Formula & Space group & Case & Method & Remark & Result \\
\hline
Cu$_{16}$Fe$_9$Si$_7$Se$_{32}$ & C2 & - & r2SCAN meta-GGA & - & density 5.23 g/cm³; cohesive energy 3.77 eV/atom; states at Fermi level 0.249 per eV per atom \\
La$_2$Zn$_5$Sn & Cmcm & - & r2SCAN meta-GGA & - & shear modulus 43 GPa; Young's modulus 108 GPa \\
Ba5Bi3 & P63/mcm & - & r²SCAN, for its lowest face & - & surface energy 0.40 J/m²; work function 1.57 eV \\
BaTa$_6$O$_{16}$ & Amm2 & Lu$_{Ta}$ & r²SCAN, against HSE06's band edges & - & defect's donor level, below the conduction-band bottom 3.11 eV; defect's acceptor level, above the valence-band top 0.59 eV; defect's deepest level, from the nearer band edge 0.61 eV \\
ordered Zr$_{0.125}$Ti$_{0.875}$C$_2$O$_6$ & P-1 & - & r²SCANh & - & calculated band gap 3.28 eV \\
Sr$_4$Zr$_4$O$_{11}$ & Pm & V$_{O}$[0] & r²SCAN+rVV10 & - & change of the net moment by a vacancy 0.00 μB \\
C54 titanium disilicide & Fddd & - & RPBE & −1.20 eV on another face & adsorption energy of N by RPBE -0.73 eV \\
CaRh$_3$Ge$_2$ & P6/mmm & V$_{Rh}$[0] & r2SCAN meta-GGA & - & change of the net moment by a vacancy 0.00 μB \\
La$_3$RhSb & Pnma & - & r²SCAN+rVV10 & - & shear modulus 25 GPa; Young's modulus 64 GPa \\
(001)-oriented Tl$_2$Ag$_2$GeTe$_4$ surface & Ibam & - & r2SCAN meta-GGA & - & ionization potential 4.11 eV \\
Hf$_5$Sn$_2$ & C2/m & - & r2SCAN meta-GGA & - & shear modulus 62 GPa; Young's modulus 157 GPa \\
Hg$_2$SnSe$_4$ & I-4 & - & the study of doping limits (r²SCAN+rVV10, against HSE06's band edges) & - & n-type doping limit below the conduction-band bottom -0.49 eV; p-type doping limit above the valence-band top 0.38 eV \\
AgCuHgGeS$_4$ & I-4 & - & HSE06 hybrid DFT & - & calculated band gap 1.04 eV \\
TeSe2O6 & P21/c & - & r²SCAN+rVV10 & - & volume 15.8 Å³/atom \\
(001)-oriented Ba$_3$AlSb$_3$ surface & Cmce & - & r2SCAN meta-GGA & - & adsorption energy of whole CH4 in r2SCAN -0.13 eV \\
Sr5Mo2N7 & P-1 & (111) surface & r2SCAN meta-GGA & - & ionization potential 1.60 eV \\